Y2Cl3 in No. 12 / r2SCAN+rVV10 / conduction-band effective mass: 1.60 m_0